Fe$_{3}$GeTe$_{2}$ (space group P6$_{3}$/mmc, no. 194), 2D sheet, 1-layer slab / r2SCAN+D3(BJ) / avg. NN distance r$_{NN}$: 2.457 Å / vertical height h between the lowest and highest atoms: 5.231 Å / lattice parameter a: 4.033 Å
ordered In$_{0.2}$Al$_{0.8}$P$_{0.4}$As$_{0.6}$ (space group Imm2, no. 44), Cd$_{\mathrm{Al}}$ defect (site 1 of 4), 1-in-12 replacement / mBEEF (remark: doubtful: it includes the strain energy of another functional's geometry) / substitution energy E$_{sub}$: 1.97 eV
Mg3Pd12Ga (space group P4/mmm), neutral N interstitial, 32-atom cell, from the pure elements / PET-OMat-S (machine-learned potential) / defect formation energy: 1.34 eV
Sc$_{3}$Sb$_{2}$S(11$\bar{2}$0) surface (space group P$\bar{3}$m1, no. 164), 7.8 Å slab / HISS / theoretical bandgap energy: 0.00 eV
Y2PtGa2 (space group C2/m) / HSE06 hybrid DFT / electronic density of states near the Fermi level (within about 0.2 eV): 0.405 states/eV per atom
ZnO (space group F-43m), Pt substituting for Zn, 1 in 16 / r2SCAN meta-GGA (remark: doubtful) / theoretical maximum gap around the Fermi energy: 0.443 eV; vs lab value: undoped ZnO (zinc blende, F-43m): band gap = 3.27 eV
Ta$_{4}$CN(010) surface (space group C2/m, no. 12), 9.3 Å slab / HSE06 hybrid DFT / vacuum work function: 3.58 eV
wurtz-stannite Cu$_{2}$CdSiS$_{4}$, Fe$_{\mathrm{Cu}}$ defect, 1-in-8 replacement / DFT (PBEsol) / total magnetization of the cell: 3 Bohr magnetons / maximum atom-resolved spin moment: 2.445 Bohr magnetons